DFT results

theta-CuGa2
functional: MACE-MPA-0 (machine-learned potential)
remark: without LO-TO splitting
maximum zone-center phonon frequency (no LO-TO splitting): 198 cm^-1

cubic SrF2 [Fm-3m], -2.25% biaxial strain in the (001) plane
functional: PBEsol
remark: without LO-TO splitting
maximum zone-center phonon frequency (no LO-TO splitting): 306 cm^-1
measured: unstrained SrF2 (fluorite, Fm-3m): highest zone-centre phonon = 383 cm⁻¹ (300 K)